DFT results

The reaction H2Se(g) → SeH* + H* (dissociative adsorption) at the two atoms of one dimer (bare Si and bare Si) on otherwise Cl-passivated Si(001)-2×1 surface (2.36 nm² simulation cell) was studied in transition-state theory on HSE06-D3(BJ)//r2SCAN+rVV10 with a CCSD(T) cluster correction (remark: r2SCAN+rVV10 missed its lab check on barriers), where its log10 of the rate constant of crossing the barrier in s⁻¹ (from the adsorbed state, 400 °C) equals 10.9, its log10 of the rate constant of crossing the barrier in s⁻¹ (from the adsorbed state, 600 °C) equals 11.3, its log10 of the rate constant of crossing the barrier in s⁻¹ (from the adsorbed state, 800 °C) equals 11.6 and its log10 of the rate constant of crossing the barrier in s⁻¹ (from the adsorbed state, 1000 °C) equals 11.7.